formula; space group; case; functional; remark; result
Ag4P2S7; C2/c, No. 15; p-type carriers; HSE06 with spin–orbit coupling; -; "600 K Seebeck coefficient when doped to 1e+18 carriers per cubic centimeter 671 uV/K; 600 K Seebeck coefficient when doped to 1e+19 carriers per cubic centimeter 472 uV/K; 600 K Seebeck coefficient when doped to 1e+20 carriers per cubic centimeter 276 uV/K; 600 K Seebeck coefficient when doped to 1e+21 carriers per cubic centimeter 90 uV/K"
BaTaSbO6; P-31c; holes; HSE06 with spin–orbit coupling; -; "600 K Seebeck coefficient when doped to 1e+18 carriers per cubic centimeter 775 uV/K; 600 K Seebeck coefficient when doped to 1e+19 carriers per cubic centimeter 577 uV/K; 600 K Seebeck coefficient when doped to 1e+20 carriers per cubic centimeter 381 uV/K; 600 K Seebeck coefficient when doped to 1e+21 carriers per cubic centimeter 198 uV/K"
PtSe2; R-3m, No. 166; p-type carriers; r2SCAN with spin–orbit coupling; The undoped crystal's own electrons and holes change the coefficient by 10 μV/K or more up to 10¹⁹ per cm³ at 300 K, up to 10²⁰ at 600 K and up to 10²⁰ at 900 K, and the second set's often at heavier doping and lower temperature too. Those values, of which some even have their sign reversed, hang on the gap, and on giving electrons and holes the same relaxation time. r2SCAN usually makes a gap too narrow. HSE06 gives these bands a gap of 0.46 eV; "600 K Seebeck coefficient when doped to 1e+18 carriers per cubic centimeter -148 uV/K; 600 K Seebeck coefficient when doped to 1e+19 carriers per cubic centimeter -86 uV/K; 600 K Seebeck coefficient when doped to 1e+20 carriers per cubic centimeter 176 uV/K; 600 K Seebeck coefficient when doped to 1e+21 carriers per cubic centimeter 63 uV/K"
ordered Hg0.5Cd0.5O; R-3m, No. 166; n-type conduction; HSE06 with spin–orbit coupling; -; "600 K Seebeck coefficient when doped to 1e+18 carriers per cubic centimeter -457 uV/K; 600 K Seebeck coefficient when doped to 1e+19 carriers per cubic centimeter -263 uV/K; 600 K Seebeck coefficient when doped to 1e+20 carriers per cubic centimeter -100 uV/K"
K(HF)(H2PO4); P21/c; holes; r2SCAN with spin–orbit coupling; The holes are so heavy that they may hop rather than move in bands, which the calculation assumes; "600 K Seebeck coefficient when doped to 1e+18 carriers per cubic centimeter 781 uV/K; 600 K Seebeck coefficient when doped to 1e+19 carriers per cubic centimeter 583 uV/K; 600 K Seebeck coefficient when doped to 1e+20 carriers per cubic centimeter 384 uV/K; 600 K Seebeck coefficient when doped to 1e+21 carriers per cubic centimeter 185 uV/K"
Ga3BN4; Cm, No. 8; p-type carriers; r2SCAN with spin–orbit coupling; -; "600 K Seebeck coefficient when doped to 1e+18 carriers per cubic centimeter 605 uV/K; 600 K Seebeck coefficient when doped to 1e+19 carriers per cubic centimeter 408 uV/K; 600 K Seebeck coefficient when doped to 1e+20 carriers per cubic centimeter 222 uV/K; 600 K Seebeck coefficient when doped to 1e+21 carriers per cubic centimeter 115 uV/K"
ordered inverse spinel MgIn2O4; P4_122, No. 91; n-type conduction; r2SCAN with spin–orbit coupling; -; "600 K Seebeck coefficient when doped to 1e+18 carriers per cubic centimeter -407 uV/K; 600 K Seebeck coefficient when doped to 1e+19 carriers per cubic centimeter -216 uV/K; 600 K Seebeck coefficient when doped to 1e+20 carriers per cubic centimeter -73 uV/K"
MgZn2BeO4; I-42m, No. 121; n-type conduction; HSE06 with spin–orbit coupling; -; "600 K Seebeck coefficient when doped to 1e+18 carriers per cubic centimeter -445 uV/K; 600 K Seebeck coefficient when doped to 1e+19 carriers per cubic centimeter -251 uV/K; 600 K Seebeck coefficient when doped to 1e+20 carriers per cubic centimeter -92 uV/K"
Y2Se3; Fddd; electrons; r2SCAN with spin–orbit coupling; -; "600 K Seebeck coefficient when doped to 1e+18 carriers per cubic centimeter -591 uV/K; 600 K Seebeck coefficient when doped to 1e+19 carriers per cubic centimeter -393 uV/K; 600 K Seebeck coefficient when doped to 1e+20 carriers per cubic centimeter -204 uV/K; 600 K Seebeck coefficient when doped to 1e+21 carriers per cubic centimeter -59 uV/K"
LiMg(NH3)2(BH4)3; P6_3/m, No. 176; p-type carriers; r2SCAN with spin–orbit coupling; -; "600 K Seebeck coefficient when doped to 1e+18 carriers per cubic centimeter 794 uV/K; 600 K Seebeck coefficient when doped to 1e+19 carriers per cubic centimeter 596 uV/K; 600 K Seebeck coefficient when doped to 1e+20 carriers per cubic centimeter 399 uV/K; 600 K Seebeck coefficient when doped to 1e+21 carriers per cubic centimeter 210 uV/K"
Hf3SiO8; P-43m, No. 215; n-type conduction; HSE06 with spin–orbit coupling; -; "600 K Seebeck coefficient when doped to 1e+18 carriers per cubic centimeter -741 uV/K; 600 K Seebeck coefficient when doped to 1e+19 carriers per cubic centimeter -542 uV/K; 600 K Seebeck coefficient when doped to 1e+20 carriers per cubic centimeter -346 uV/K; 600 K Seebeck coefficient when doped to 1e+21 carriers per cubic centimeter -162 uV/K"
SrGaAlTe4; P4/nbm, No. 125; p-type carriers; r2SCAN with spin–orbit coupling; The undoped crystal's own electrons and holes change the coefficient by 10 μV/K or more up to 10¹⁸ per cm³ at 900 K, and the second set's often at heavier doping and lower temperature too. Those values hang on the gap, and on giving electrons and holes the same relaxation time. r2SCAN usually makes a gap too narrow. HSE06 gives these bands a gap of 1.33 eV; "600 K Seebeck coefficient when doped to 1e+18 carriers per cubic centimeter 621 uV/K; 600 K Seebeck coefficient when doped to 1e+19 carriers per cubic centimeter 424 uV/K; 600 K Seebeck coefficient when doped to 1e+20 carriers per cubic centimeter 236 uV/K; 600 K Seebeck coefficient when doped to 1e+21 carriers per cubic centimeter 85 uV/K"
Sr2SiSe2S2; P21/m; electrons; HSE06 with spin–orbit coupling; -; "600 K Seebeck coefficient when doped to 1e+18 carriers per cubic centimeter -580 uV/K; 600 K Seebeck coefficient when doped to 1e+19 carriers per cubic centimeter -383 uV/K; 600 K Seebeck coefficient when doped to 1e+20 carriers per cubic centimeter -194 uV/K; 600 K Seebeck coefficient when doped to 1e+21 carriers per cubic centimeter -82 uV/K"
Ru4Al3B2; P4/mmm; holes; r2SCAN with spin–orbit coupling; The undoped crystal's own electrons and holes change the coefficient by 10 μV/K or more up to 10²¹ per cm³ at 300 K, up to 10²¹ at 600 K and up to 10²¹ at 900 K, and the second set's often at heavier doping and lower temperature too. Those values hang on the overlap, and on giving electrons and holes the same relaxation time. r2SCAN can close a real gap. HSE06 gives these bands no gap; "600 K Seebeck coefficient when doped to 1e+18 carriers per cubic centimeter 3 uV/K; 600 K Seebeck coefficient when doped to 1e+19 carriers per cubic centimeter 3 uV/K; 600 K Seebeck coefficient when doped to 1e+20 carriers per cubic centimeter 3 uV/K; 600 K Seebeck coefficient when doped to 1e+21 carriers per cubic centimeter 3 uV/K"
MgAgAs-type ErPtSb; -; n-type conduction; DFT-HSE06; -; "600 K Seebeck coefficient when doped to 1e+18 carriers per cubic centimeter -525 uV/K; 600 K Seebeck coefficient when doped to 1e+19 carriers per cubic centimeter -360 uV/K; 600 K Seebeck coefficient when doped to 1e+20 carriers per cubic centimeter -247 uV/K; 600 K Seebeck coefficient when doped to 1e+21 carriers per cubic centimeter -113 uV/K"
La2Ti2O7; P21; electrons; r2SCAN with spin–orbit coupling; -; "600 K Seebeck coefficient when doped to 1e+18 carriers per cubic centimeter -680 uV/K; 600 K Seebeck coefficient when doped to 1e+19 carriers per cubic centimeter -483 uV/K; 600 K Seebeck coefficient when doped to 1e+20 carriers per cubic centimeter -288 uV/K; 600 K Seebeck coefficient when doped to 1e+21 carriers per cubic centimeter -123 uV/K"
CaHgO2; R-3m, No. 166; p-type carriers; r2SCAN with spin–orbit coupling; -; "600 K Seebeck coefficient when doped to 1e+18 carriers per cubic centimeter 688 uV/K; 600 K Seebeck coefficient when doped to 1e+19 carriers per cubic centimeter 491 uV/K; 600 K Seebeck coefficient when doped to 1e+20 carriers per cubic centimeter 301 uV/K; 600 K Seebeck coefficient when doped to 1e+21 carriers per cubic centimeter 147 uV/K"
CaGa2S4; Cccm, No. 66; p-type carriers; r2SCAN with spin–orbit coupling; -; "600 K Seebeck coefficient when doped to 1e+18 carriers per cubic centimeter 691 uV/K; 600 K Seebeck coefficient when doped to 1e+19 carriers per cubic centimeter 493 uV/K; 600 K Seebeck coefficient when doped to 1e+20 carriers per cubic centimeter 297 uV/K; 600 K Seebeck coefficient when doped to 1e+21 carriers per cubic centimeter 116 uV/K"
SrAg2MgF6; P2_1/c, No. 14; n-type conduction; HSE06 with spin–orbit coupling; -; "600 K Seebeck coefficient when doped to 1e+18 carriers per cubic centimeter -499 uV/K; 600 K Seebeck coefficient when doped to 1e+19 carriers per cubic centimeter -304 uV/K; 600 K Seebeck coefficient when doped to 1e+20 carriers per cubic centimeter -128 uV/K"
ZrOF2; Pca2_1, No. 29; n-type conduction; r2SCAN with spin–orbit coupling; -; "600 K Seebeck coefficient when doped to 1e+18 carriers per cubic centimeter -828 uV/K; 600 K Seebeck coefficient when doped to 1e+19 carriers per cubic centimeter -629 uV/K; 600 K Seebeck coefficient when doped to 1e+20 carriers per cubic centimeter -431 uV/K; 600 K Seebeck coefficient when doped to 1e+21 carriers per cubic centimeter -233 uV/K"
Ba(H2PO2)2; Ccce; holes; HSE06 with spin–orbit coupling; -; "600 K Seebeck coefficient when doped to 1e+18 carriers per cubic centimeter 686 uV/K; 600 K Seebeck coefficient when doped to 1e+19 carriers per cubic centimeter 488 uV/K; 600 K Seebeck coefficient when doped to 1e+20 carriers per cubic centimeter 291 uV/K; 600 K Seebeck coefficient when doped to 1e+21 carriers per cubic centimeter 114 uV/K"
Na4MgSi2Se6; C2, No. 5; p-type carriers; HSE06 with spin–orbit coupling; -; "600 K Seebeck coefficient when doped to 1e+18 carriers per cubic centimeter 728 uV/K; 600 K Seebeck coefficient when doped to 1e+19 carriers per cubic centimeter 530 uV/K; 600 K Seebeck coefficient when doped to 1e+20 carriers per cubic centimeter 333 uV/K; 600 K Seebeck coefficient when doped to 1e+21 carriers per cubic centimeter 142 uV/K"
LaYZr2O7; Imma, No. 74; n-type conduction; r2SCAN with spin–orbit coupling; -; "600 K Seebeck coefficient when doped to 1e+18 carriers per cubic centimeter -566 uV/K; 600 K Seebeck coefficient when doped to 1e+19 carriers per cubic centimeter -369 uV/K; 600 K Seebeck coefficient when doped to 1e+20 carriers per cubic centimeter -183 uV/K; 600 K Seebeck coefficient when doped to 1e+21 carriers per cubic centimeter -51 uV/K"
CdAlSbTe; R3m; electrons; r2SCAN with spin–orbit coupling; -; "600 K Seebeck coefficient when doped to 1e+18 carriers per cubic centimeter -368 uV/K; 600 K Seebeck coefficient when doped to 1e+19 carriers per cubic centimeter -224 uV/K; 600 K Seebeck coefficient when doped to 1e+20 carriers per cubic centimeter -161 uV/K"